First-principles data

We ran DFT-PBEsol on AgPdSn [F-43m] and found that its bulk modulus B0 is 107 GPa.